DFT results

Task: estimate the ωB97M-V//ωB97X-D3(BJ) result for the gas-phase electron-impact dissociative ionization e + SO₂F → SO₂⁺ + F + 2e (remark: not checked against measurements).
Answer: 0 K thermochemical limit for the reaction 14.15 eV

Task: estimate the r2SCAN+rVV10 result for HfCp2Me2 adsorbed on hydroxylated α-Al2O3(0001), with 15.3 bridging OH per nm² (undissociated, 0.73 molecules/nm²) (remark: not checked against measurements).
Answer: adsorption energy (negative if bound) -0.92 eV